First-principles data

- Ni<sub>7</sub>Pt<sub>5</sub>Fe<sub>2</sub> (P4/mmm), substitutional zinc on the nickel site (site 3 of 4), 7.14% Zn doping: r2SCAN density of states within about 0.4 eV of the Fermi level 0.836 states/eV per atom, spin polarisation near the Fermi level -58.85 %, net spin moment of the cell 26 μB, largest spin moment on one atom 3.162 μB
- IrCo4 (I4/mmm): PBEsol density of states within about 0.4 eV of the Fermi level 1.330 states/eV per atom, spin polarisation near the Fermi level -29.27 %, largest spin moment on one atom 1.694 μB
- ZnIr<sub>2</sub>V (P4/mmm), substitutional copper on the zinc site, substitution level 1/8: HSE06 density of states within about 0.4 eV of the Fermi level 0.503 states/eV per atom
- Ga2Al4N3As3 (P3m1), neutral As-on-N antisite (next to 4 Al), 36-atom cell: r2SCAN density of states within about 0.4 eV of the Fermi level 0.061 states/eV per atom
- AgNiCo<sub>2</sub> (I4/mmm): r2SCAN-L density of states within about 0.4 eV of the Fermi level 1.090 states/eV per atom, spin polarisation near the Fermi level -72.71 %, largest spin moment on one atom 1.854 μB
- AuMg<sub>2</sub> (Pnma), neutral antisite gold on the magnesium sublattice (site 2 of 2), 24-atom host supercell: PBEsol density of states within about 0.4 eV of the Fermi level 0.331 states/eV per atom
- Sc<sub>4</sub>CSe<sub>3</sub> (Cmmm): LDA density of states within about 0.4 eV of the Fermi level 0.353 states/eV per atom
- Sc<sub>4</sub>GeCBi (P2<sub>1</sub>/m), neutral carbon-site vacancy, 28-atom host supercell: r2SCAN density of states within about 0.4 eV of the Fermi level 0.708 states/eV per atom
- SnLa<sub>2</sub>CaN (P2/m), substitutional arsenic on the tin site, substitution level 1/6: HSE06 density of states within about 0.4 eV of the Fermi level 0.392 states/eV per atom
- Ni<sub>3</sub>Fe (Fmmm): HSE06 density of states within about 0.4 eV of the Fermi level 0.226 states/eV per atom, spin polarisation near the Fermi level -1.71 %, largest spin moment on one atom 3.463 μB; vs expt.: Ni3Fe (Cu3Au type, Pm-3m): ordered moment 2.97 μB (for Fe, ordered, neutron diffraction)
- PdHf<sub>2</sub> (Fd-3m), neutral palladium-site vacancy, 24-atom host supercell: r2SCAN density of states within about 0.4 eV of the Fermi level 0.995 states/eV per atom
- Sn<sub>3</sub>GaPd<sub>4</sub>Y<sub>2</sub> (C222): PBEsol density of states within about 0.4 eV of the Fermi level 0.518 states/eV per atom
- AuV<sub>8</sub>Ta<sub>3</sub> (P3m1), substitutional scandium on the tantalum site (next to 3 Au, 1 Ta and 12 V), 16.7% Sc doping: PBEsol density of states within about 0.4 eV of the Fermi level 1.028 states/eV per atom
- AlCoTi (Cmcm), neutral antisite titanium on the aluminum sublattice, 36-atom host supercell: PBEsol density of states within about 0.4 eV of the Fermi level 0.849 states/eV per atom
- Nb<sub>3</sub>ZrCN<sub>3</sub> (P3m1), neutral antisite carbon on the nitrogen sublattice (site 1 of 3), 32-atom host supercell: HSE03 density of states within about 0.4 eV of the Fermi level 0.338 states/eV per atom
- MnB<sub>2</sub> (manganese diboride) (P6/mmm), substitutional gallium on the manganese site, substitution level 1/8: PBEsol (remark: not the ground state) density of states within about 0.4 eV of the Fermi level 0.408 states/eV per atom, spin polarisation near the Fermi level 0.01 %, net spin moment of the cell 12.49 μB, largest spin moment on one atom 2.261 μB
- MoW<sub>2</sub>N<sub>3</sub> (P-6m2): vdW-DF density of states within about 0.4 eV of the Fermi level 0.533 states/eV per atom
- InB4Sb5 (Cm), neutral Sb vacancy (next to 2 B), 30-atom cell: PBEsol density of states within about 0.4 eV of the Fermi level 0.139 states/eV per atom
- AlAg<sub>2</sub> (P-62m), neutral antisite silver on the aluminum sublattice (site 1 of 2), 27-atom host supercell: HSE06 (remark: doubtful) density of states within about 0.4 eV of the Fermi level 0.170 states/eV per atom
- In<sub>5</sub>ZnPd<sub>6</sub> (C2/m): HSE06 density of states within about 0.4 eV of the Fermi level 0.281 states/eV per atom
- ZrIn2Ga (P4/mmm), neutral Ga vacancy, 32-atom cell: PBEsol density of states within about 0.4 eV of the Fermi level 0.443 states/eV per atom
- Pt<sub>5</sub>S<sub>5</sub>Se<sub>3</sub>Te<sub>2</sub> (P3m1), neutral antisite platinum on the selenium sublattice (site 2 of 3), 45-atom host supercell: rVV10 density of states within about 0.4 eV of the Fermi level 0.316 states/eV per atom
- In2BiSb (P4mm): HSE06 density of states within about 0.4 eV of the Fermi level 0.265 states/eV per atom
- Mg3CuAl3Ge2 (P31m), neutral Mg interstitial, 27-atom cell: HSE06 density of states within about 0.4 eV of the Fermi level 0.211 states/eV per atom
- FeW<sub>2</sub>Ta<sub>3</sub> (P4/mmm), substitutional osmium on the iron site, substitution level 1/4: r2SCAN+rVV10 density of states within about 0.4 eV of the Fermi level 0.624 states/eV per atom, spin polarisation near the Fermi level 19.54 %, net spin moment of the cell 2.753 μB, largest spin moment on one atom 1.864 μB
- BaSrCd2Hg2 (Imm2): AM05 density of states within about 0.4 eV of the Fermi level 0.684 states/eV per atom
- Cu5Sn (F-43m), neutral Cu vacancy (6-fold site), 24-atom cell: LDA density of states within about 0.4 eV of the Fermi level 0.395 states/eV per atom
- AlPd<sub>14</sub>Hf (P4/mmm), neutral palladium-site vacancy (site 2 of 5), 32-atom host supercell: HSE06 density of states within about 0.4 eV of the Fermi level 0.670 states/eV per atom
- Sn<sub>8</sub>InCu<sub>4</sub>Au<sub>3</sub> (P3m1), neutral copper-site vacancy (site 2 of 4), 48-atom host supercell: PBEsol density of states within about 0.4 eV of the Fermi level 0.420 states/eV per atom
- CoLaAs<sub>2</sub> (C2/m): LDA density of states within about 0.4 eV of the Fermi level 0.626 states/eV per atom, spin polarisation near the Fermi level 3.90 %, largest spin moment on one atom 0.737 μB
- Ge<sub>2</sub>Si<sub>5</sub>C (P3m1): WC density of states within about 0.4 eV of the Fermi level 0.099 states/eV per atom
- SnLa<sub>4</sub>Sb<sub>2</sub> (I-42d): HISS density of states within about 0.4 eV of the Fermi level 0.769 states/eV per atom